TiO2-terminated (001) surface of tetragonal SrTiO3, bare before adsorbing 14.9 HCl per nm², 1.21 nm² cell; HSE06//r2SCAN+rVV10 (remark: a rebuilt layer, which a real surface needn't reach); vacuum potential energy step change from the unmodified surface, relative to the deep-slab potential 2.54 eV
initially clean α-Al2O3(1-102) slab in which 0.8 oxygen atoms per nm² have each been exchanged for 2 Cl, 1.22 nm² cell; rev-vdW-DF2//r2SCAN+rVV10; vacuum potential energy step change from the unmodified surface, relative to the deep-slab potential 0.80 eV
Cl-exchanged Ge(110):H (one H per top Ge atom) with 2.2 H per nm² converted to Cl, 1.36 nm² cell; RPBE//r2SCAN+rVV10 (remark: r2SCAN+rVV10 missed its lab check on level shifts); vacuum potential energy step change from the unmodified surface, relative to the deep-slab potential 0.64 eV
initially bare diamond(100), with symmetric dimers (2×1), after adsorbing 2.0 Cl per nm², 1.01 nm² cell; r2SCAN+rVV10 (remark: r2SCAN+rVV10's magnetism here may be an artefact; this method missed its lab check on level shifts); vacuum potential energy step change from the unmodified surface, relative to the deep-slab potential 0.08 eV
4H-SiC(0001), with one H on each top Si atom, after replacing 12.2 H per nm² by Br, 0.98 nm² cell; HSE06//r2SCAN+rVV10 (remark: a rebuilt layer, which a real surface needn't reach; on the hexagonally stacked one of this polytype's two terraces; r2SCAN+rVV10 missed its lab check on level shifts); vacuum potential energy step change from the unmodified surface, relative to the deep-slab potential 0.30 eV
GaN(10-10) with one OH on each top Ga and one H on each top N, after 6.1 OH per nm² are replaced by F, 0.99 nm² cell; rev-vdW-DF2//r2SCAN+rVV10; vacuum potential energy step change from the unmodified surface, relative to the deep-slab potential 1.49 eV
restructured α-cristobalite-phase SiO2(101) with NH2 present, following replacement of 1.2 NH2 per square nanometre by F, 1.63 nm² cell; r2SCAN+rVV10 (remark: the surface is metastable, as it has a lower form); vacuum potential energy step change from the unmodified surface, relative to the deep-slab potential 0.64 eV